Within DD-PBE0 on HSE06 geometries, the (H_i + Ta_Hf) complex in m-HfO2 (charge +1, spin 1/2, about C1 symmetry) (remark: this charge is never the stable one) is found to have a summed spin population Σρ(H) of 0.02 electrons, a summed spin population Σρ(Hf) of 0.06 electrons, a summed spin population Σρ(O) of 0.24 electrons and a summed spin population Σρ(Ta) of 0.68 electrons.